orthorhombic CsAs2Cl7 (space group No. 62) was studied in HSE06 hybrid DFT, where its theoretical bandgap energy equals 3.98 eV.